Simulation summary

| Compound | Symmetry | Functional | E$_f$ [eV per atom] |
|---|---|---|---|
| strontium lead tin telluride SrPb$_2$SnTe$_4$ | #166 | r²SCAN | -0.81 |
| Fe-Pt compound Fe$_3$Pt$_2$ | #139 | r²SCAN | -0.26 |
| CaFeO(AsO4) | P212121 | r2SCAN+U | -2.11 |
| LiSnCl$_3$ (lithium trichlorostannate) | #161 | r2SCAN+rVV10 | -1.56 |
| Mn-Co-Ga compound Mn$_6$Co$_5$Ga | #156 | r²SCAN | -0.18 |
| Ni-Rh compound Ni$_3$Rh$_{13}$ | #38 | r²SCAN | 0.05 |
| LaNiGe3 | Cmmm | r²SCAN | -0.63 |
| K2ZnO2 | Ibam | r²SCAN | -1.48 |
| CuSbSe | Pbcn | r²SCAN | -0.16 |
| gold indium tin antimonide Au$_4$In$_3$Sn$_2$Sb | #156 | PBEsol | -0.18 |
| titanium cobalt phosphide TiCoP | #62 | r²SCAN | -1.13 |
| La-Ni-Rh-In compound LaNiRhIn | #51 | r2SCAN+rVV10 | -0.58 |